Simulation summary

BaFeN3 [P-1, triclinic], neutral nitrogen vacancy (V_N) (site 1 of 3), 30-atom cell
functional: GGA-PBEsol
remark: doubtful: the average over energy may be far from the value at the Fermi level itself, and can even change the other way
average DOS within approximately ±0.4 eV of the Fermi level: 0.317 states/eV per atom
electron spin polarization in an energy window around E_F: -16.05 %

Ge3Hf4SiTi2 [Cm, monoclinic]
functional: GGA-PBEsol
volume: 18 Å³ per atom